Calculated properties

We ran DFT (LDA) on the (1 0 0) face of NiRu (space group C2/m, No. 12) (16.7 Å film) and found that its workfunction is 5.34 eV. When a (110) film of TaNbTc2 (about 9 Å thick) is calculated with rev-vdW-DF2, the workfunction is 4.86 eV. When the (010) surface of Zr2Ti2VN5 (space group Imm2) (6.5 Å film) is calculated with DFT-r2SCAN (remark: doubtful), the workfunction is 2.57 eV. We ran DFT (LDA) on the (0 0 1) face of Cr₂MoSi₆ (space group C222, No. 21) (19.3 Å film) (remark: doubtful) and found that its workfunction is 4.48 eV.